Calculated properties

DFT-r2SCAN run on La5MgS8 (space group I-4) finished: mean imaginary dielectric constant ε₂ due to interband transitions at wavelengths of 800 to 2500 nm = 3.6
r²SCAN+U run on Sr2Mn(BO3)2 (space group R-3m) finished: net magnetic moment μ = 0.0 μB per atom
DFT-r2SCAN run on Zr2ON2 (space group P1) finished: energy above the ground-state hull = 7 meV per atom, E_coh = 7.16 eV/atom, mass per unit volume = 5.76 g/cm^3
r²SCAN+rVV10 run on Fr2SnCl6 (space group Fm-3m) finished: cell volume per atom = 32 Å3/atom
DFT-r2SCAN run on Rh2MoAl (space group P4/mmm) finished: minimum Rh–Al interatomic distance = 2.56 Å, minimum Rh–Mo interatomic distance = 2.74 Å
DFT-r2SCAN run on ordered Ba0.75Sr0.0625Ca0.1875 (space group P4/mmm) finished: site-projected magnetic moment of Sr = 0.03 μ_B
DFT-r2SCAN run on CaAuZn2 (space group Cmcm) finished: interband contribution to ε2 at 3 eV = 4.8, interband contribution to ε2 at 5 eV = 4.6
DFT-r2SCAN run on LaPd2SnBi (space group P4/nmm) finished: absorption cross section per particle volume (C_abs/V) for a small sphere immersed in water, 400 to 700 nm = 20 μm²/μm³, absorption cross section per particle volume (C_abs/V) for a small sphere immersed in water, 700 to 1350 nm = 8.1 μm²/μm³
r²SCAN shifted to the HSE06 gap run on Bi3O4Cl (space group P4/mmm) finished: calculated absorption edge offset above Eg = 1.20 eV, photon energy hν at the 10 per micron onset of direct absorption = 4.17 eV, absorption coefficient at 589 nm from direct transitions = 0.00 per μm, η_max of an ideal 0.5 μm thick solar cell (direct transitions only) = 3.0 %
DFT-r2SCAN run on Ba8Ca3Nb5O24 (space group I4/mmm) finished: net magnetic moment μ = 0.0 μB per atom
DFT-r2SCAN run on Hf8Co3Cu (space group C222) finished: DOS(EF) (with SOC) = 0.78 per eV per atom, SOC-corrected cohesive energy = 5.68 eV/atom
r²SCAN+SOC run on CaLaON (space group Pbcm) finished: r2SCAN Eg w/ SOC = 1.25 eV